Simulation summary

Ba₇Ca₂Mn₃Nb₂O₂₀ (space group R3̄m, No. 166) by r2SCAN+U -> bulk modulus 94 GPa
Ag₃AsSe₃ (space group R3c, No. 161) by evGW0 from r2SCAN -> least direct gap by evGW0 1.98 eV
BCNiY (space group P4/nmm, No. 129) by DFT-r2SCAN -> bulk modulus 169 GPa
Pd14AgSb (space group I4/mmm), interstitial H by DFT-r2SCAN -> binding energy of one added H atom 0.17 eV, volume that one added H atom takes up 3.9 Å³, change of the cell's net moment with one H atom added 0.00 μB